Simulation summary

With DFT-r2SCAN, we obtain for the Co-Co pair (Co on Cu's site) in Cu [Fm-3m] (108-site supercell) a Co-Co distance (in the most stable configuration found) of 2.52 Å.